Computed values

formula; case; method; remark; quadrupole coupling C_Q of ⁷¹Ga [MHz]; field-gradient asymmetry η
amorphous Ga-Zn mixed oxide with a molar Ga-to-Zn ratio of 5:1; "Ga atom (with a share of the trapped electrons; neighbours O at 1.91, 1.92 and 1.98 Å; nearest metal Ga at 2.60 Å; 1.38 Å from the defect) at an O vacancy (charge 0; the missing O was bonded to 3 Ga; nearest metals Ga at 1.4 Å, Ga at 1.6 Å, Ga at 2.0 Å, Ga at 2.8 Å and Zn at 3.1 Å)"; r2SCAN; "such values missed their lab check; a learned potential made the glass"; -16.1; 0.63
amorphous In-Ga mixed oxide with a molar In-to-Ga ratio of 1:5; Ga atom (bonded to 4 O at 1.82 to 1.91 Å), quenched sample no. 5, free of defects; r2SCAN; "such values missed their lab check; a learned potential made the glass"; 16.2; 0.87